When Ni3Li [Imm2, #44] is calculated with r2SCAN meta-GGA, the bulk modulus is 149 GPa. When Sc2CuN [P4/mmm] is calculated with r2SCAN meta-GGA, the bulk modulus is 138 GPa. When Be9O6N2 [P63/mmc, #194] is calculated with DFT (PBEsol), the bulk modulus is 215 GPa. When Pb5GaIn4 [P4/mmm, #123] is calculated with DFT (PBEsol), the bulk modulus is 47 GPa.